Simulation summary

| Crystal | System | Functional | Remark | Bond length Al-C [Å] | Bond length Al-N (to the surface) [Å] | Bond length Al-Ga (to the surface) [Å] | Height above the adsorbate-free surface's top heavy atom [Å] |
|---|---|---|---|---|---|---|---|
| bare GaN (10-10) substrate | Al atom (in C2H5Al; bonded to C, and to 2 N and Ga of the surface) of reacted AlEt3 (split into C2H5Al (on Ga and N) and 2 × C2H5 (on Ga)), coverage 1.01 per nm² | r2SCAN+rVV10 | other products may be lower | 1.95 | 1.88 | 2.45 | 1.3 |